Calculated properties

Crystal, Case, Method, Remark, Result
aqueous oxidation of the Ge-Ge bond of GeH2(GeH3)-GeH3 (a cluster model of germanium) by H2O2 with HF, "one-step oxidation mechanism, with 3 additional explicit waters, etchant as a preformed complex at 1 M", ωB97M-V/C-PCM//B3LYP-D4, "this method missed its lab check; B3LYP-D4 and ωB97M-V disagree, so the saddle may be misplaced; probably too high, as this functional overestimates saddles with a long O-O bond; ωB97M-V's barriers for Ge and SiGe are far above those from measured etch rates", ΔG‡ at 25 °C (maximum rise in G from the reactants or any prior minimum) 178.4 kJ mol⁻¹; log10 of the per-bond transition state theory rate in s⁻¹ at 25 °C with 1 M preformed etchant complex -18.5
Ge–Ge bond scission by aqueous HF2⁻ in GeH(SiH3)2-GeH3 (SiGe cluster model), "with 3 extra explicit water molecules and 1 M etchant, via a direct route with no adduct, other than the lowest route identified", LC-ωPBE-D3(BJ)/SMD//B3LYP-D4, this method missed its lab check; ωB97M-V's barriers for Ge and SiGe are far above those from measured etch rates, ΔG‡ at 25 °C (maximum rise in G from the reactants or any prior minimum) 183.1 kJ mol⁻¹